Simulation summary

With r2SCAN meta-GGA, we obtain for Mo2Ni3Ga8 (I-43d) a volume of 15.6 Å³/atom.